Task: estimate the LDA result for Sc$_2$YGe$_4$ in Immm (remark: doubtful: it includes the strain energy of another functional's geometry).
Answer: formation energy per atom -0.80 eV per atom

Q: What does LDA give for TaIrAgAl in F-43m?
A: The formation energy per atom is -0.29 eV per atom.

Q: What does HSE06 give for TaPb$_2$ScO$_6$ in P4/mcc?
A: The formation energy per atom is -2.42 eV per atom.

Q: What does MACE-MPA-0 (machine-learned potential) give for Hf4Zr2InBi2 in Amm2?
A: The formation energy per atom is -0.14 eV per atom.

Task: estimate the MACE-MPA-0 (machine-learned potential) result for Mo$_5$Sb$_4$ in I4/m.
Answer: formation energy per atom 0.08 eV per atom

Q: What does OFR2 give for ordered HfSb$_{0.5}$As$_{0.25}$P$_{0.25}$ in P-3m1?
A: The formation energy per atom is -0.97 eV per atom.

Task: estimate the HSE06 result for Bi$_2$ScKO$_6$ in R3.
Answer: formation energy per atom -1.74 eV per atom

Task: estimate the LAK result for TiTaBa$_2$O$_6$ in P4/mmm (remark: doubtful: it includes the strain energy of another functional's geometry).
Answer: formation energy per atom -3.36 eV per atom

Task: estimate the PET-MAD-S 1.6 (machine-learned potential) result for CuAuY$_2$ in Fm-3m.
Answer: formation energy per atom -0.58 eV per atom

Q: What does PBEsol give for Hg$_2$Sn$_5$Se$_3$Te$_4$ in Imm2?
A: The formation energy per atom is -0.26 eV per atom.

Q: What does PBEsol give for Mg$_3$Ti$_5$ in Cmmm?
A: The formation energy per atom is 0.20 eV per atom.

Q: What does r2SCAN give for SnPb$_2$S$_3$ in Pmmn?
A: The formation energy per atom is -0.60 eV per atom.